compound; symmetry; case; theory; remark; result
CuInSiS4; #82; -; r2SCAN+rVV10; -; volume 21.4 Å³/atom
InAs2O6; #14; -; HSE06; -; "calculated least direct gap 4.03 eV; calculated band gap with spin-orbit coupling 4.03 eV; density 4.49 g/cm³; energy above competing phases -20 meV/atom"
diniobium carbide (Nb2C); #164; (01-12) facet; r2SCAN+rVV10; -; work function 3.72 eV
TiTc2Si; #225; (110) facet; r2SCAN; -; surface energy 2.34 J/m2
TlI; Cmcm; -; HSE06+D3; -; magnetic moment 0.00 μB/atom
magnesium acetylide (MgC2); #136; -; r2SCAN; -; "shear modulus 29 GPa; Young's modulus 78 GPa"
Ni7CoOSe15; P1; -; r2SCAN; -; formation energy -0.32 eV/atom
cobalt thiogallate (CoGa2S4); #82; -; HSE06; -; calculated band gap 3.05 eV
MgSc2O4; Fd-3m; -; HSE06; -; "calculated least direct gap 5.75 eV; density 3.54 g/cm³; energy above competing phases 38 meV/atom"
Hf5ZrS8; #6; (101) facet; BEEF-vdW, on RPBE's structures; -; adsorption energy of H by BEEF-vdW -1.25 eV
Hf4Ag2AlN2; #194; -; r2SCAN; -; magnetic moment 0.00 μB/atom
TaN2H2; #160; -; r2SCAN+rVV10; -; "barrier to sliding 4.80 meV/Å²; barrier to sliding, at the harder gap if there are two 4.80 meV/Å²"
KHf10O2N9; #164; -; r2SCAN; -; volume 12.0 Å³/atom
TbAu2TlAs2; #194; neutral terbium vacancy (V_Tb); r2SCAN; 4f moments left out; change of the net moment by a vacancy 0.00 μB
La4PtSe3; #65; -; r2SCAN+rVV10; -; volume 28.3 Å³/atom
Sr2Ru3O8; #12; (111) facet; r2SCAN; -; surface energy 0.92 J/m2